a single Cu adatom on Ru(0001) with a quarter monolayer of C | transition-state theory on PBEsol with r2SCAN+rVV10's prefactor (remark: not checked against measurements; the added element's arrangement is assumed) | hopping rate per path in the easiest direction at 25 °C 1.9e+07 s⁻¹ | hopping rate per path in the easiest direction at 100 °C 2e+08 s⁻¹ | hopping rate per path in the easiest direction at 250 °C 3.1e+09 s⁻¹ | hopping rate per path in the easiest direction at 400 °C 1.4e+10 s⁻¹
single Mo adatom on Cu(100) with Ni in a quarter of its top layer | transition-state theory on r2SCAN+rVV10 (remark: not checked against measurements; a lower route may have been missed; functionals disagree on its spin; the added element's arrangement is assumed) | hopping rate per path in the easiest direction at 25 °C 2.9 s⁻¹ | hopping rate per path in the easiest direction at 100 °C 750 s⁻¹ | hopping rate per path in the easiest direction at 250 °C 430000 s⁻¹ | hopping rate per path in the easiest direction at 400 °C 1.4e+07 s⁻¹
single Cu adatom on Ta(110) with Zn in a quarter of its top layer | transition-state theory on RPBE with r2SCAN+rVV10's prefactor (remark: not checked against measurements; the added element's arrangement is assumed) | hopping rate per path in the easiest direction at 25 °C 340000 s⁻¹ | hopping rate per path in the easiest direction at 100 °C 8.5e+06 s⁻¹ | hopping rate per path in the easiest direction at 250 °C 3.3e+08 s⁻¹ | hopping rate per path in the easiest direction at 400 °C 2.5e+09 s⁻¹
lone Ag adatom on a coherently strained 2 ML Ag overlayer on W(110) | transition-state theory on RPBE with r2SCAN+rVV10's prefactor (remark: not checked against measurements; a lower route may have been missed; probably depends on the cell's size; the added element's arrangement is assumed; only a scale, as the barrier is under 3 kT) | hopping rate per path in the easiest direction at 250 °C 1.3e+11 s⁻¹ | hopping rate per path in the easiest direction at 400 °C 2.4e+11 s⁻¹